[ωB97M-V//ωB97X-D3(BJ)] dissociative (e,2e) ionization of gas-phase TiF4(OH2) to H2O⁺ and neutral TiF4 (remark: not checked against measurements): thermodynamic threshold (T = 0 K) = 12.96 eV
[B2GP-PLYP-D3(BJ)//ωB97X-D3(BJ)] gas-phase dissociative electron attachment e⁻ + Rh(acac)(cod) → Rh(cod)⁻ + acac, acac: acetylacetonato, cod: 1,5-cyclooctadiene (remark: not checked against measurements; a ground state's spin is unsure): thermodynamic threshold (T = 0 K) = 4.21 eV
[r²SCAN-D4//ωB97X-D3(BJ)] gas-phase dissociative electron attachment e⁻ + TiCp(NMe2) → Ti(NMe2)⁻ + Cp (remark: not checked against measurements): thermodynamic threshold (T = 0 K) = 3.72 eV
[B2GP-PLYP-D3(BJ)//ωB97X-D3(BJ)] gas-phase dissociative electron attachment e⁻ + Sn(NMe2)4 → Sn(NMe2)3⁻ + NMe2 (remark: not checked against measurements): thermodynamic threshold (T = 0 K) = 0.18 eV
[ωB97M-V//ωB97X-D3(BJ)] fragmentation of an isolated AlH2(OH2) molecule into AlH2⁻ and H2O upon electron attachment (remark: not checked against measurements): thermodynamic threshold (T = 0 K) = -0.52 eV
[B2GP-PLYP-D3(BJ)//ωB97X-D3(BJ)] the gas-phase dissociative electron attachment e⁻ + In(MeCp) → In⁻ + MeCp (remark: not checked against measurements; an atom's spin-orbit lowering may be too small): thermodynamic threshold (T = 0 K) = 3.00 eV
[B2GP-PLYP-D3(BJ)//ωB97X-D3(BJ)] dissociative (e,2e) ionization of gas-phase Ru(CO)3(N2) to CO⁺ and neutral Ru(CO)2(N2) (remark: not checked against measurements): thermodynamic threshold (T = 0 K) = 15.80 eV
[B2GP-PLYP-D3(BJ)//ωB97X-D3(BJ)] the gas-phase dissociative ionization e⁻ + TaCl3(OtBu) → TaCl2(OtBu) + Cl⁺ + 2 e⁻ (remark: not checked against measurements): thermodynamic threshold (T = 0 K) = 17.22 eV
[r²SCAN-D4//ωB97X-D3(BJ)] gas-phase dissociative electron attachment e⁻ + GeH(OMe) → Ge(OMe) + H⁻ (remark: not checked against measurements): thermodynamic threshold (T = 0 K) = 2.16 eV
[B2GP-PLYP-D3(BJ)//ωB97X-D3(BJ)] dissociative electron ionisation of an isolated SiH(NH2)3 molecule into SiH(NH2)2⁺, neutral NH2 and 2 outgoing electrons (remark: not checked against measurements): thermodynamic threshold (T = 0 K) = 10.48 eV
[r²SCAN-D4//ωB97X-D3(BJ)] dissociative electron attachment to gas-phase RuOCl yielding Cl⁻ and RuO (remark: not checked against measurements; a ground state's spin is unsure): thermodynamic threshold (T = 0 K) = 0.15 eV
[PBE0-D3(BJ)//ωB97X-D3(BJ)] gas-phase dissociative ionization e⁻ + NEt2 → CH3CHNCH2CH3⁺ + H + 2 e⁻, parent molecule: diethylaminyl radical (remark: not checked against measurements): thermodynamic threshold (T = 0 K) = 9.71 eV